Crystal, Symmetry, Case, Theory, Remark, Result, expt.
MgSiTe₃, R3m, "Ge substituting for Si (Ge_{Si}), substituted fraction x = 1/7", PET-OMat-S (machine-learned potential), doubtful: it includes the strain energy of another functional's geometry, substitution energy E_sub -0.19 eV, -
Ga2AsBi, R3m, "(11-20) surface, 10.5 Å film", LDA, -, theoretical E_g 0.26 eV, -
cubic CaF₂, -, "neutral F vacancy (V_{F}), 48 atoms per supercell", PBEsol, -, average outward relaxation of the first-neighbor shell around the defect 0.032 Å; largest host-atom relaxation distance 0.032 Å, -
γ-CuTi-type AgTi(1 0 0), -, t_film = 8.6 Å, PBEsol, doubtful, density of states within about 0.2 eV of the Fermi energy 0.854 states/eV per atom, -
N₃Sc₂V(101̄0), P3̄m1, t_film = 7.9 Å, PBE, -, electron work function 2.82 eV, -
Ge₂PbSi(112̄0), R3m, t_film = 8.3 Å, PBE, doubtful: it includes the strain energy of another functional's geometry, surface energy 0.54 J/m², -
Ga₆SSe₃Te₂, P321, -, PBE+D3(BJ), -, volume 25.9 A^3/atom, -
rock-salt MgO(0 0 1), -, t_film = 8.4 Å, rSCAN, -, theoretical lowest direct band-gap energy E_dir 4.218 eV, "bulk MgO (rock-salt, Fm-3m): band gap 7.8 eV (approximate)"
AlGaN₂, Pmc2₁, "Si substituting for Ga (Si_{Ga}), substituted fraction x = 1/8", PBE+D3(BJ), doubtful: it includes the strain energy of another functional's geometry, substitution energy E_sub 0.73 eV, -
fct CoPt(1 1 0), -, t_film = 3.8 Å, PBEsol, -, net spin moment 1.27 μ_B/atom, -
Al₃Ga₂Sb₅(0 1 0), Cm, t_film = 4.4 Å, HSE06@PBE, -, theoretical lowest direct band-gap energy E_dir 1.930 eV, -
PbSSnTe(112̄0), R3m, t_film = 6.6 Å, PBE0@PBE, -, theoretical E_g 1.42 eV, -
Cd₂S₃SeZn₂, Pm, "neutral interstitial Se (Seᵢ), 32 atoms per supercell, pure elements as reference", LDA, doubtful: it includes the strain energy of another functional's geometry, E_f 1.43 eV, -
MoSe₈W₃, Pm, -, LDA, -, theoretical E_g 0.00 eV, -
HfZrNbN3, Imm2, -, LDA, doubtful: it includes the strain energy of another functional's geometry, E_f -1.93 eV per atom, -
Mo(1 1 0), Im3̄m, t_film = 11.2 Å, PBE, -, density of states within about 0.2 eV of the Fermi energy 0.834 states/eV per atom, -